compound  space group  system  functional  remark  result
ScAlN₂  No. 12  +3% biaxial strain in the (100) plane, other dimensions held  r2SCAN meta-GGA  -  theoretical smallest direct gap 1.715 eV
Hf₂C  No. 162  on the lattice of Ta2C  rVV10  -  density of states within about 0.2 eV of the Fermi level 0.883 states/eV per atom
AlSc₂LuO₆  No. 146  -  r2SCAN meta-GGA  -  hole mass (harmonic mean over directions) 2.017 m_e; highest zone-centre vibration of the computed cell 661.7 cm⁻¹; energy of mixing from LuSc3O6 and LuAl3O6 in the R3 structure 39.58 meV/atom
ZnCdMg₂O₄  No. 47  -  MACE-MPA-0+D3(BJ) (machine-learned potential)  -  volume 10.6 Å³/atom
Ba₂CN₂F₂  No. 164  -  DFT (PBEsol)  doubtful: two programs disagree under PBEsol  hole mass (harmonic mean over directions) 6.324 m_e
orthorhombic Cu₂GeSe₃  -  -1% biaxial strain in the (001) plane  r2SCAN meta-GGA  -  longest distance from Ge to its first shell of neighbours 2.499 Å; strain normal to the (001) plane 1.247 %
Ga₂PAs  No. 156  -  HISS  -  volume 21.2 Å³/atom
B2PSb  P-4m2  -  DFT (PBEsol)  -  theoretical smallest direct gap 0.658 eV
KLiRbIrH6  F-43m  -  DFT (PBEsol)  without LO-TO splitting  highest zone-center phonon 2219 cm-1
Al₅Ni₄Co  No. 123  -  DFT (PBEsol)  -  density of states within about 0.2 eV of the Fermi level 0.465 states/eV per atom; shear modulus (Hill average) 78.83 GPa; Young's modulus (Hill average) 206.0 GPa; elastic constant C11 227.6 GPa; elastic constant C12 151.4 GPa; elastic constant C13 154.9 GPa
Mg₄KSb₃  No. 166  -  DFT (PBEsol)  -  lowest optical phonon at the zone centre (negative if imaginary) 48.88 cm⁻¹
TiCsFrCl₆  No. 216  -  r2SCAN+D3(BJ)  -  formation energy -2.20 eV/atom
Al₂MgO₄ spinel  No. 227  +2% uniaxial strain along [110], other dimensions held  DFT (PBEsol)  -  theoretical band gap 4.94 eV
Au₅Cr  No. 10  -  MACE-MPA-0 (machine-learned potential)  not the ground state  shear modulus (Hill average) 26.64 GPa; Young's modulus (Hill average) 74.88 GPa; Poisson's ratio (Hill average) 0.406; longitudinal speed of sound in a polycrystal 3.221 km/s; transverse speed of sound in a polycrystal 1.284 km/s; elastic Debye temperature 166.0 K
GaCu₂BS₄  No. 82  -  DFT (PBEsol)  -  volume 15.9 Å³/atom
ZnMg₇O₈  No. 166  -  sX-LDA  -  theoretical band gap 5.36 eV